At the DD-r²SCAN level, a Ti substitutional on Hf paired with a B substitutional on Si in hafnon (HfSiO4) (lowest-energy structure taken separately for each charge) (remark: the pair may not be bound; the supercell may bias an open shell's anisotropy; not checked against measurements) shows a dE_f/dε_∥ ((001) biaxial strain, tension positive, charge state -2, E_F = E_VBM) of 82 meV/%, a dE_f/dε for uniaxial stress ∥ [100] (ε > 0 in tension, q = -2, E_F = E_VBM, min. over orientations) of 32 meV/% and a maximum strain derivative of the defect formation energy over orientations, uniaxial tension along [100], charge state -2, Fermi level at the VBM of 46 meV/%.

According to hybrid DFT (HSE06), an O vacancy paired with a Sr substitutional on Hf in ordered Hf0.5Zr0.5O2 (Pc, no. 7) (atomically ordered alloy, global-minimum geometry for each charge state q) (remark: the supercell may bias an open shell's anisotropy; not checked against measurements) has a dE_f/dε_∥ ((001) biaxial strain, tension positive, charge state -1, E_F = E_VBM) of -143 meV/% and a formation energy strain slope, uniaxial tension ∥ [100], q = -1, E_F − E_VBM = 0 of -32 meV/%.

According to DD-r²SCAN, interstitial Fe in α-Al2O3 (lowest-energy structure taken separately for each charge) (remark: the supercell may bias an open shell's anisotropy; not checked against measurements) has a dE_f/dε_∥ ((001) biaxial strain, tension positive, charge state +1, E_F = E_VBM) of -135 meV/% and a formation energy strain slope, uniaxial tension ∥ [100], q = +1, E_F − E_VBM = 0 of -48 meV/%.

According to HSEsol, an O vacancy paired with an In substitutional on Hf in m-HfO2 (lowest-energy structure taken separately for each charge) (remark: the supercell may bias an open shell's anisotropy; not checked against measurements) has a dE_f/dε_∥ ((001) biaxial strain, tension positive, charge state +2, E_F = E_VBM) of -30 meV/% and a formation energy strain slope, uniaxial tension ∥ [100], q = +2, E_F − E_VBM = 0 of 12 meV/%.

At the DFT (r2SCAN) level, a Sc substitutional on Mg paired with a Ga substitutional on Mg in rock-salt MgO (lowest-energy structure taken separately for each charge) (remark: the supercell may bias an open shell's anisotropy; not checked against measurements) shows a (dE_f/dε_∥)_min over orientations, (001) biaxial strain, tension positive, q = -1, E_F = E_VBM of -286 meV/%, a largest (most positive) strain derivative of the formation energy among defect orientations, (001) biaxial tension, charge state -1, Fermi level at the valence band maximum of -243 meV/%, a dE_f/dε for uniaxial stress ∥ [110] (ε > 0 in tension, q = -1, E_F = E_VBM, min. over orientations) of -159 meV/% and a maximum strain derivative of the defect formation energy over orientations, uniaxial tension along [110], charge state -1, Fermi level at the VBM of -71 meV/%.

According to DFT (r2SCAN), a Ni substitutional on Zr in rock-salt ZrN (Fm-3m, no. 225) (remark: not checked against measurements) has a slope of the defect formation energy versus biaxial strain in the (001) plane (tensile positive) of 19 meV/% and a dE_f/dε (uniaxial stress ∥ [100], tensile ε > 0) of 8 meV/%.

At the HSEsol level, a Hf substitutional on Al paired with a Ca substitutional on La in rhombohedral perovskite LaAlO3 (lowest-energy structure taken separately for each charge) (remark: rough, as the host's stress is far from linear; the supercell may bias an open shell's anisotropy; not checked against measurements) shows a dE_f/dε_∥ ((001) biaxial strain, tension positive, charge state +1, E_F = E_VBM) of -317 meV/%, a dE_f/dε for uniaxial stress ∥ [100] (ε > 0 in tension, q = +1, E_F = E_VBM, min. over orientations) of -92 meV/% and a maximum strain derivative of the defect formation energy over orientations, uniaxial tension along [100], charge state +1, Fermi level at the VBM of -37 meV/%.

At the hybrid DFT (HSE06) level, F on O's site next to Hf on Y's site in cubic Y2O3 (Ia-3) (in its lowest form at each charge) (remark: the supercell may bias an open shell's anisotropy; not checked against measurements) shows a (dE_f/dε_∥)_min over orientations, (001) biaxial strain, tension positive, q = -1, E_F = E_VBM of -56 meV/%, a largest (most positive) strain derivative of the formation energy among defect orientations, (001) biaxial tension, charge state -1, Fermi level at the valence band maximum of -17 meV/%, a dE_f/dε for uniaxial stress ∥ [110] (ε > 0 in tension, q = -1, E_F = E_VBM, min. over orientations) of -47 meV/% and a maximum strain derivative of the defect formation energy over orientations, uniaxial tension along [110], charge state -1, Fermi level at the VBM of 29 meV/%.

At the DD-r²SCAN level, N on O's site next to N on O's site in α-quartz GeO2 (P3121) (in its lowest form at each charge) (remark: the supercell may bias an open shell's anisotropy; not checked against measurements) shows a dE_f/dε_∥ ((001) biaxial strain, tension positive, charge state +1, E_F = E_VBM) of 122 meV/%, a dE_f/dε for uniaxial stress ∥ [100] (ε > 0 in tension, q = +1, E_F = E_VBM, min. over orientations) of -16 meV/% and a maximum strain derivative of the defect formation energy over orientations, uniaxial tension along [100], charge state +1, Fermi level at the VBM of 115 meV/%.

According to DFT (r2SCAN), a Zn substitutional on Ga paired with a Mg substitutional on Ga in β-Ga2O3 (lowest-energy structure taken separately for each charge) (remark: the supercell may bias an open shell's anisotropy; not checked against measurements) has a dE_f/dε_∥ ((001) biaxial strain, tension positive, charge state -1, E_F = E_VBM) of -127 meV/% and a formation energy strain slope, uniaxial tension ∥ [100], q = -1, E_F − E_VBM = 0 of -49 meV/%.

At the DD-r²SCAN level, interstitial Cu paired with a C substitutional on O in α-quartz SiO2 (lowest-energy structure taken separately for each charge) (remark: the supercell may bias an open shell's anisotropy; not checked against measurements) shows a strain derivative of the formation energy in charge state 0 under tensile biaxial strain in the (001) plane of -120 meV/%, a strain derivative of the defect formation energy for uniaxial stress along [100] (tensile strain positive), charge state 0, minimum over defect orientations of -69 meV/% and a rate of change of the formation energy with uniaxial-stress tensile strain along [100], q = 0, highest value over orientations of -43 meV/%.

At the DD-r²SCAN level, Cl on O's site next to Nb on Zr's site in monoclinic ZrO2 (P21/c) (in its lowest form at each charge) (remark: the supercell may bias an open shell's anisotropy; not checked against measurements) shows a dE_f/dε_∥ ((001) biaxial strain, tension positive, charge state -1, E_F = E_VBM) of -237 meV/% and a formation energy strain slope, uniaxial tension ∥ [100], q = -1, E_F − E_VBM = 0 of -60 meV/%.

According to HSEsol, a P substitutional on Si paired with an Al substitutional on Si in Si2N2O (Cmc21, no. 36) (lowest-energy structure taken separately for each charge) (remark: the supercell may bias an open shell's anisotropy; not checked against measurements) has a dE_f/dε_∥ ((001) biaxial strain, tension positive, charge state +1, E_F = E_VBM) of 21 meV/% and a formation energy strain slope, uniaxial tension ∥ [100], q = +1, E_F − E_VBM = 0 of -2 meV/%.

At the hybrid DFT (HSE06) level, an Y substitutional on Zr paired with a N substitutional on O in zircon (ZrSiO4) (lowest-energy structure taken separately for each charge) (remark: the pair may not be bound; the supercell may bias an open shell's anisotropy; not checked against measurements) shows a dE_f/dε_∥ ((001) biaxial strain, tension positive, charge state -1, E_F = E_VBM) of -199 meV/%, a dE_f/dε for uniaxial stress ∥ [100] (ε > 0 in tension, q = -1, E_F = E_VBM, min. over orientations) of -118 meV/% and a maximum strain derivative of the defect formation energy over orientations, uniaxial tension along [100], charge state -1, Fermi level at the VBM of -73 meV/%.

At the hybrid DFT (HSE06) level, a Zr substitutional on La paired with a F substitutional on O in hexagonal La2O3 (lowest-energy structure taken separately for each charge) (remark: the supercell may bias an open shell's anisotropy; not checked against measurements) shows a dE_f/dε_∥ ((001) biaxial strain, tension positive, charge state +1, E_F = E_VBM) of 39 meV/%, a dE_f/dε for uniaxial stress ∥ [100] (ε > 0 in tension, q = +1, E_F = E_VBM, min. over orientations) of -37 meV/% and a maximum strain derivative of the defect formation energy over orientations, uniaxial tension along [100], charge state +1, Fermi level at the VBM of 39 meV/%.

According to hybrid DFT (HSE06), a N substitutional on O paired with a N substitutional on O in cuprite Cu2O (lowest-energy structure taken separately for each charge) (remark: the spin is unsure; the supercell may bias an open shell's anisotropy; not checked against measurements) has a (dE_f/dε_∥)_min over orientations, (001) biaxial strain, tension positive, q = +1, E_F = E_VBM of -41 meV/%, a largest (most positive) strain derivative of the formation energy among defect orientations, (001) biaxial tension, charge state +1, Fermi level at the valence band maximum of 58 meV/%, a dE_f/dε for uniaxial stress ∥ [110] (ε > 0 in tension, q = +1, E_F = E_VBM, min. over orientations) of -14 meV/% and a maximum strain derivative of the defect formation energy over orientations, uniaxial tension along [110], charge state +1, Fermi level at the VBM of 20 meV/%.